| compound | space group | method | remark | ΔE<sub>f</sub> [eV atom⁻¹] |
|---|---|---|---|---|
| InFe<sub>2</sub>Hf<sub>3</sub> | No. 123 | optB86b-vdW | doubtful: it includes the strain energy of another functional's geometry | -0.3 |
| Cu<sub>2</sub>MnMgS<sub>4</sub> | No. 121 | DFT-LDA | doubtful: it includes the strain energy of another functional's geometry | -0.6 |
| Sn<sub>4</sub>Ag | No. 68 | WC | doubtful: it includes the strain energy of another functional's geometry | 0.0 |
| Al<sub>2</sub>GaIn<sub>3</sub>As<sub>2</sub>P<sub>4</sub> | No. 8 | DFT-LDA | doubtful: it includes the strain energy of another functional's geometry | -0.3 |
| Bi2In2Ga2Se9 | C2/m | optB86b-vdW | doubtful: it includes the strain energy of another functional's geometry | -0.4 |
| cobalt phosphosulfide (CoPS) | No. 14 | PET-OMat-S (machine-learned potential) | - | -0.6 |
| CdAg<sub>2</sub>SiSeTe<sub>3</sub> | No. 8 | HSE06 hybrid DFT | - | -0.3 |
| HgCd<sub>4</sub>S<sub>2</sub>Se<sub>3</sub> | No. 160 | PET-MAD-S 1.6+D3(BJ) (machine-learned potential) | - | -0.7 |